crystal & symmetry & functional & theoretical Eg^SOC [eV] \\
\hline
Ni8 Pt1 Rh6 & #2 & DFT (r2SCAN) & 0.00 \\